HfLu3N4 (Cmmm)
functional: r2SCAN meta-GGA
formation energy from the elements: -2.07 eV per atom

Nb2ScB6 (P6/mmm)
functional: r2SCAN meta-GGA
ρ: 5.83 g/cm3
energy relative to competing phases: 1 meV/atom
cohesion energy: 6.88 eV per atom
DOS at the Fermi level: 0.22 per eV per atom

Ni3CdZn2Al12 (I41/amd), (112) surface, no spin
functional: r2SCAN meta-GGA
surface energy per unit area: 1.26 J m⁻²

Zr3Lu4O12(1-20) surface (P-1)
functional: r2SCAN meta-GGA
surface energy per unit area: 1.15 J m⁻²

SnCu2Mg (P63/mmc)
functional: r2SCAN meta-GGA
modulus of elasticity in shear: 29 GPa
Young modulus: 79 GPa

NbScC2 (R-3m)
functional: r2SCAN with the coupling to phonons
Sommerfeld constant γ from r2SCAN: 1.59 mJ/(mol K²)

Sn2PbAgPt2Th2Tm (P3m1)
functional: HSEsol
remark: 4f moments left out
net magnetization: 0.00 μ_B/atom

irarsite (IrAsS) (P213), temperature: 300
functional: HSE06 hybrid DFT
HSE06 BTE lattice thermal conductivity κL in the best-conducting direction at 300 K: 46.33 W m⁻¹ K⁻¹
isotopically pure mean κL at 300 K (HSE06, BTE): 46.92 W m⁻¹ K⁻¹
4ph share of the total scattering rate of heat-carrying phonons at 300 K (HSE06 phonon BTE): 1.7 %
phonon mean free path at 50% cumulative lattice thermal conductivity at 300 K (BTE, HSE06): 238.7 nm
lattice thermal conductivity κa at 300 K (Boltzmann transport, HSE06 hybrid functional): 46.33 W m⁻¹ K⁻¹
lattice thermal conductivity along the b axis at 300 K from the Boltzmann transport equation with HSE06: 46.33 W m⁻¹ K⁻¹

BiTlS2 (R-3m)
functional: HSE06 hybrid DFT
calculated smallest direct gap: 0.93 eV
observed: band gap = 0.4 eV

CdAs (Pbca), temperature: 900, bands: hse06, carriers: electrons, doping: 19
functional: phonons at Γ and the response to a field (r2SCAN+rVV10)
AMSET input static dielectric constant ε0: 27.5
effective polar-mode energy Epo: 13 meV

Tl2NaCl3 (Cmmm)
functional: r2SCAN meta-GGA
V/N: 28.8 A^3/atom

Ti3Mg2O8 (P4332)
functional: PBE0
net magnetization: 0.00 μ_B/atom

hexachlorobenzene (C6Cl6)
functional: the Bethe-Salpeter equation (on r2SCAN's bands)
lowest singlet exciton binding energy from the Bethe–Salpeter equation: 1.627 eV
energy of the first bright exciton relative to the lowest singlet exciton: 938 meV
offset above S1 of the lowest singlet exciton that is not optically dark: 938 meV
total oscillator strength f_tot of the first bright exciton: 0.25 per nm³
polarization-maximized oscillator strength of the lowest bright excitonic transition: 0.7 per nm³
E(S1) − E(T1): 706.8 meV

Cu2CaSi2 (I4/mmm), spin-orbit: if heavy
functional: r2SCAN meta-GGA
minimum over directions of the phonon-limited resistivity ρ at 300 K (r2SCAN, with SOC correction if any): 6.86 uOhm cm
ratio of worst-direction to best-direction resistivity in r2SCAN, after any SOC correction: 1.41
r2SCAN Ziman electron-phonon resistivity at 77 K, SOC-corrected where applicable: 1.03 uOhm cm
relative increase in electron-phonon resistivity with temperature at 300 K in r²SCAN (spin-orbit correction included, if any): 0.393 % per K
electron transport relaxation time τtr at 300 K (Drude model, r2SCAN, incl. any SOC correction): 16.2 fs
plasma frequency (r2SCAN, with any SOC correction): 5.95 eV

AlBe2Rh (Fm-3m)
functional: r2SCAN meta-GGA
net magnetization: 0.00 μ_B/atom

Hf3Ti2GeO12 (I41/a)
functional: r2SCAN meta-GGA
V/N: 10.5 A^3/atom